Computed values

ordered Hf₀.₅Zr₀.₅O₂ [P1̄], point defect Cd_Hf, ordered alloy by r²SCAN -> no. of unpaired electrons for defect charge 0 0.0, no. of unpaired electrons for defect charge -1 1, no. of unpaired electrons for defect charge -2 0.0